Calculated properties

crystal  symmetry  theory  avg. distance from Pb to its 9 NNs [Å]
orthorhombic BaPbVO4  Cmcm, orthorhombic  r2SCAN  2.728
triclinic Y3PbGeSi2  P-1, triclinic  r2SCAN  3.140